Calculated properties

Crystal, Symmetry, Case, Method, Remark, Principal ⁶⁷Zn hyperfine value (smallest in size) [MHz], Principal ⁶⁷Zn hyperfine value (middle in size) [MHz], Principal ⁶⁷Zn hyperfine value (largest in size) [MHz]
wurtzite zinc oxide, -, "N at the O position neighboring N at the O position, charge -1, spin 1/2, about Cs symmetry, nucleus: Zn with 1 N at 1.93 Å and 3 O at 2.00 to 2.01 Å, 1.93 Å from the atom with the most spin, mean of 2 alike", HSE06, the isotropic part lacks core polarization, -14.7, -15.3, -18.4
InGaZnO4, P2/m, "Li on Zn's site next to Si on Ga's site, Ga and Zn ordered in rows, charge +1, spin 1/2, about C1 symmetry, nucleus: Zn with 4 O at 1.97 to 2.03 Å, 2.03 Å from the atom with the most spin", HSE06, the isotropic part lacks core polarization, -12.8, -13.1, -15.2